Simulation summary

r2SCAN+rVV10 run on Ca6As3P (P21/c) finished: band gap pressure coefficient = 39.7 meV/GPa, calculated band gap volume deformation potential = -1.63 eV, calculated V(∂E_g^dir/∂V) = -1.63 eV, bulk modulus B = 41.1 GPa
r2SCAN+rVV10 run on Cd3BeTe4 (P-43m) finished: band gap pressure coefficient = 86.7 meV/GPa, calculated band gap volume deformation potential = -4.03 eV, calculated V(∂E_g^dir/∂V) = -4.03 eV, bulk modulus B = 46.5 GPa
r2SCAN run on high-temperature yttrium tetrahydroborate finished: band gap pressure coefficient = 8.0 meV/GPa, calculated band gap volume deformation potential = -0.25 eV, calculated V(∂E_g^dir/∂V) = -0.25 eV, bulk modulus B = 31.7 GPa
r2SCAN run on BiGa2Al(BO3)4 (C2) finished: band gap pressure coefficient = 26.7 meV/GPa, calculated band gap volume deformation potential = -4.93 eV, calculated V(∂E_g^dir/∂V) = -4.64 eV, bulk modulus B = 185 GPa
r2SCAN+rVV10 run on barium hafnium sulfide (C2/m, no. 12) finished: band gap pressure coefficient = -97.2 meV/GPa, calculated band gap volume deformation potential = 4.40 eV, calculated V(∂E_g^dir/∂V) = 4.76 eV, bulk modulus B = 45.3 GPa
r2SCAN+U run on pyrochlore Sc₂Mn₂O₇ finished: band gap pressure coefficient = 22.5 meV/GPa, calculated band gap volume deformation potential = -5.07 eV, calculated V(∂E_g^dir/∂V) = -5.50 eV, volume dependence of the magnetic moment, ∂ln m/∂ln V = 0.49, bulk modulus B = 226 GPa
r2SCAN+rVV10 run on AuK₂As (Cmcm, no. 63) finished: band gap pressure coefficient = 4.7 meV/GPa, calculated band gap volume deformation potential = -0.12 eV, calculated V(∂E_g^dir/∂V) = 0.42 eV, bulk modulus B = 24.6 GPa
r2SCAN+U+rVV10 run on Mn₃ZnO₇ (R3̄, no. 148) finished: band gap pressure coefficient = 16.6 meV/GPa, calculated band gap volume deformation potential = -1.70 eV, calculated V(∂E_g^dir/∂V) = -2.32 eV, volume dependence of the magnetic moment, ∂ln m/∂ln V = 0.24, bulk modulus B = 103 GPa
r2SCAN+U run on AlWO4 (C2/m) finished: band gap pressure coefficient = 3.9 meV/GPa, calculated band gap volume deformation potential = -1.03 eV, calculated V(∂E_g^dir/∂V) = -0.77 eV, bulk modulus B = 263 GPa
r2SCAN run on LiKN₂H₄S₂O₆ (P2₁, no. 4) finished: band gap pressure coefficient = 133 meV/GPa, calculated band gap volume deformation potential = -3.26 eV, calculated V(∂E_g^dir/∂V) = -3.33 eV, bulk modulus B = 24.5 GPa
r2SCAN+rVV10 run on InRbS₂ (C2/c, no. 15) finished: band gap pressure coefficient = 82.2 meV/GPa, calculated band gap volume deformation potential = -2.42 eV, calculated V(∂E_g^dir/∂V) = -2.37 eV, bulk modulus B = 29.5 GPa
r2SCAN+rVV10 run on rock-salt lead monoselenide (Fm3̄m, no. 225) finished: band gap pressure coefficient = -62.9 meV/GPa, calculated band gap volume deformation potential = 3.42 eV, calculated V(∂E_g^dir/∂V) = 3.42 eV, bulk modulus B = 54.4 GPa; vs observed: pressure slope of the gap -91 meV/GPa (295 K, direct gap, optical absorption edge), bulk modulus 47.7 GPa (cubic, from elastic constants)